Computed values

[r²SCAN] SrCu5As3 in Cmcm: wavelength (dip in reflectance) = 650 nm, reflectance (dip in reflectance) = 34 %
[r²SCAN] Pd2Pt3Zn3 in Immm, #71: colour CIELAB (L*) = 85, colour CIELAB (a*) = -2, colour CIELAB (b*) = 2, colour CIELAB (C*) = 3
[r²SCAN] Sr2IrCuGa4 in Amm2: mean Bader charge (Sr) = 1.35 e, mean Bader charge (Ir) = -1.51 e, mean Bader charge (Cu) = -0.67 e, mean Bader charge (Ga) = -0.13 e
[r2SCAN+rVV10] Rb4P2Se9 in C2/c, #15: elastic constant (C46) = -1.2 GPa